Calculated properties

When InSb2Se4 in Cm (Cm order) is calculated with optB88-vdW (remark: doubtful: it includes the strain energy of another functional's geometry), the energy relative to the C2/m order with 40% unlike pairs is 4.042 meV/atom.